G0W0@ωB97X-D3(BJ)//ωB97X-D3(BJ) predicts that gaseous CdI2 (name: cadmium diiodide) (remark: not checked against measurements) has an ionization energy of occupied level 8, counted from the highest, degenerate levels grouped of 21.7 eV.